| Compound | Symmetry | System | Theory | Remark | Result |
|---|---|---|---|---|---|
| Zr4Si4Te2SeS | Ama2 | - | MACE-MPA-0 (machine-learned potential) | doubtful: it relaxed to a cell whose proportions differ from the given one's by over 8% | E_form -0.96 eV per atom |
| SrPbPI | Pmm2 | - | HSE06 | - | calculated smallest valence-to-conduction band gap at the same k-point 1.732 eV; optical transition energy (median) 4.369 eV |
| ZrTaSe2Te2 | P-3m1 | at 0.5 GPa | r²SCAN+D3(BJ) | - | length of lattice vector a 3.725 Å; cell length c 12.86 Å; density 7.366 g/cm³; avg. NN distance rNN 2.736 Å; minimum distance from Ta to its nearest neighbors 2.792 Å; longest Ta–X distance (X = first-shell neighbor) 2.792 Å |
| Sc4RuCo | I422 | at 4 GPa | rev-vdW-DF2 | - | density of electronic states g(E) within roughly 0.2 eV on either side of the Fermi level 1.038 states/eV per atom |